Computed values

Crystal & Symmetry & Functional & Calculated energy band gap [eV] \\
\hline
GaPtLaN & P4/nmm & GGA-PBEsol & 0.0 \\
Au4AgIn & Cmmm & HSE & 0.0 \\